Computed values

[DFT-LDA] TaHf2TiSe8 [C2/m, #12]: electronic DOS in a window of about ±0.4 eV centered on the Fermi energy = 0.373 states/eV per atom